Computed values

At the HSE06 level, ZnAsP (P3m1) (lattice parameters set to ZnSbP values) shows a theoretical bandgap energy of 0.0 eV. At the PBEsol level, the vanadium tantalum boride VTa$_3$B$_4$ (Pmm2) shows a theoretical bandgap energy of 0.0 eV. At the EV93 level, calcium ferrite-type CaAl$_2$O$_4$ (Pnma) (pressure: 4 GPa) shows a theoretical bandgap energy of 5.2 eV. At the optB86b-vdW level, the titanium cobalt silicide Ti$_2$Co$_3$Si (P6$_3$/mmc) shows a theoretical bandgap energy of 0.0 eV.